According to HSE06, Cu2SrS2 in I4_1/amd has a lattice thermal conductivity in its best direction at 300 K by the Boltzmann equation in HSE06 of 1.49 W/(m K).
At the HSE06 level, La4MgMo2O12 in P-1 (temperature: 300) (remark: without scattering by spins) shows a lattice thermal conductivity in its best direction at 300 K by the Boltzmann equation in HSE06 of 2.05 W/(m K), a mean lattice thermal conductivity with one isotope of each element at 300 K by the Boltzmann equation in HSE06 of 1.76 W/(m K), a lattice thermal conductivity along a at 300 K by the Boltzmann equation in HSE06 of 2.01 W/(m K), a lattice thermal conductivity along b at 300 K by the Boltzmann equation in HSE06 of 1.94 W/(m K) and a lattice thermal conductivity along c at 300 K by the Boltzmann equation in HSE06 of 1.47 W/(m K).
According to HSE06, zinc-blende GaAs has a lattice thermal conductivity in its best direction at 300 K by the Boltzmann equation in HSE06 of 45.05 W/(m K) and a rise in the lattice thermal conductivity in HSE06 at 300 K with one isotope of each element of 2.3 %.
According to HSE06, Hg2MgTe3 in Imm2 (temperature: 300) has a lattice thermal conductivity in its best direction at 300 K by the Boltzmann equation in HSE06 of 1.36 W/(m K), a mean lattice thermal conductivity with one isotope of each element at 300 K by the Boltzmann equation in HSE06 of 1.23 W/(m K), a share of the heat-carrying phonons' scattering that is by four-phonon collisions at 300 K by the Boltzmann equation in HSE06 of 27.4 %, a free path beyond which half of the heat is carried at 300 K by the Boltzmann equation in HSE06 of 91.2 nm, a lattice thermal conductivity along a at 300 K by the Boltzmann equation in HSE06 of 1.36 W/(m K) and a lattice thermal conductivity along b at 300 K by the Boltzmann equation in HSE06 of 1.07 W/(m K).
According to HSE06, HfCa6O8 in Fm-3m (temperature: 300) has a lattice thermal conductivity in its best direction at 300 K by the Boltzmann equation in HSE06 of 6.86 W/(m K), a mean lattice thermal conductivity with one isotope of each element at 300 K by the Boltzmann equation in HSE06 of 6.94 W/(m K), a share of the heat-carrying phonons' scattering that is by four-phonon collisions at 300 K by the Boltzmann equation in HSE06 of 4.3 %, a free path beyond which half of the heat is carried at 300 K by the Boltzmann equation in HSE06 of 47.9 nm, a lattice thermal conductivity along a at 300 K by the Boltzmann equation in HSE06 of 6.86 W/(m K) and a lattice thermal conductivity along b at 300 K by the Boltzmann equation in HSE06 of 6.86 W/(m K).
At the HSE06 level, SnGa2Te in I-42d (temperature: 300) shows a lattice thermal conductivity in its best direction at 300 K by the Boltzmann equation in HSE06 of 8.77 W/(m K), a mean lattice thermal conductivity with one isotope of each element at 300 K by the Boltzmann equation in HSE06 of 8.55 W/(m K), a share of the heat-carrying phonons' scattering that is by four-phonon collisions at 300 K by the Boltzmann equation in HSE06 of 11.9 %, a free path beyond which half of the heat is carried at 300 K by the Boltzmann equation in HSE06 of 193.5 nm, a lattice thermal conductivity along a at 300 K by the Boltzmann equation in HSE06 of 8.77 W/(m K) and a lattice thermal conductivity along b at 300 K by the Boltzmann equation in HSE06 of 8.77 W/(m K).
At the HSE06 level, ZrCuRbTe3 in P2_1/m shows a lattice thermal conductivity in its best direction at 300 K by the Boltzmann equation in HSE06 of 1.41 W/(m K) and a rise in the lattice thermal conductivity in HSE06 at 300 K with one isotope of each element of 0.44 %.
According to HSE06, Y4Zr3O12 in P-1 has a lattice thermal conductivity in its best direction at 300 K by the Boltzmann equation in HSE06 of 7.17 W/(m K) and a rise in the lattice thermal conductivity in HSE06 at 300 K with one isotope of each element of 0.28 %.
At the HSE06 level, alpha-Zr2O9P2 shows a lattice thermal conductivity in its best direction at 300 K by the Boltzmann equation in HSE06 of 8.89 W/(m K).
According to HSE06, rock-salt MgO has a lattice thermal conductivity in its best direction at 300 K by the Boltzmann equation in HSE06 of 54.27 W/(m K).
At the HSE06 level, CrAgO4 in P-1 (temperature: 300) (remark: without scattering by spins) shows a lattice thermal conductivity in its best direction at 300 K by the Boltzmann equation in HSE06 of 1.83 W/(m K), a mean lattice thermal conductivity with one isotope of each element at 300 K by the Boltzmann equation in HSE06 of 1.23 W/(m K), a lattice thermal conductivity along a at 300 K by the Boltzmann equation in HSE06 of 0.85 W/(m K), a lattice thermal conductivity along b at 300 K by the Boltzmann equation in HSE06 of 0.95 W/(m K) and a lattice thermal conductivity along c at 300 K by the Boltzmann equation in HSE06 of 1.05 W/(m K).
According to HSE06, HfC2N4 in Pbcn has a lattice thermal conductivity in its best direction at 300 K by the Boltzmann equation in HSE06 of 2.88 W/(m K).
At the HSE06 level, AgGdTe2 in P-42_1m (temperature: 300) (remark: without scattering by spins) shows a lattice thermal conductivity in its best direction at 300 K by the Boltzmann equation in HSE06 of 1.02 W/(m K), a mean lattice thermal conductivity with one isotope of each element at 300 K by the Boltzmann equation in HSE06 of 1.02 W/(m K), a lattice thermal conductivity along a at 300 K by the Boltzmann equation in HSE06 of 1.02 W/(m K), a lattice thermal conductivity along b at 300 K by the Boltzmann equation in HSE06 of 1.02 W/(m K) and a lattice thermal conductivity along c at 300 K by the Boltzmann equation in HSE06 of 1.01 W/(m K).
According to HSE06, Ti2FeO5 in Cmcm (temperature: 300) (remark: without scattering by spins) has a lattice thermal conductivity in its best direction at 300 K by the Boltzmann equation in HSE06 of 7.96 W/(m K), a mean lattice thermal conductivity with one isotope of each element at 300 K by the Boltzmann equation in HSE06 of 7.26 W/(m K), a lattice thermal conductivity along a at 300 K by the Boltzmann equation in HSE06 of 7.96 W/(m K), a lattice thermal conductivity along b at 300 K by the Boltzmann equation in HSE06 of 6.96 W/(m K) and a lattice thermal conductivity along c at 300 K by the Boltzmann equation in HSE06 of 6.82 W/(m K).
At the HSE06 level, SrGeTeO6 in P312 (temperature: 300) shows a lattice thermal conductivity in its best direction at 300 K by the Boltzmann equation in HSE06 of 12.45 W/(m K), a mean lattice thermal conductivity with one isotope of each element at 300 K by the Boltzmann equation in HSE06 of 10.31 W/(m K), a share of the heat-carrying phonons' scattering that is by four-phonon collisions at 300 K by the Boltzmann equation in HSE06 of 5.2 %, a free path beyond which half of the heat is carried at 300 K by the Boltzmann equation in HSE06 of 36.6 nm, a lattice thermal conductivity along a at 300 K by the Boltzmann equation in HSE06 of 12.45 W/(m K) and a lattice thermal conductivity along b at 300 K by the Boltzmann equation in HSE06 of 12.45 W/(m K).
At the HSE06 level, Rb2Cu2SnTe4 in Fmm2 shows a lattice thermal conductivity in its best direction at 300 K by the Boltzmann equation in HSE06 of 0.89 W/(m K).